DFT results

compound  symmetry  case  method  result
Mn3Co4Ga  I4/mmm  -  r2SCAN  net magnetic moment 1.5 μB/atom
Fe3CoMn2  C2/m  -1.6% biaxial strain in the (001) plane  PBEsol+DMFT  largest lasting moment of a d shell in the paramagnet 0.797 μB; largest instantaneous moment of a d shell 2.203 μB; mass enhancement of the quasiparticles 1.890